{"compound": "Ba24BeHf5O36", "space_group": "P-1", "method": "r2SCAN0", "remark": "the magnetic order is undecided", "largest atom-resolved magnetic moment [μB]": 0.79, "J_s [T]": 0.02, "energy advantage of parallel spin alignment over the best alternative arrangement [meV per magnetic atom]": 0.0}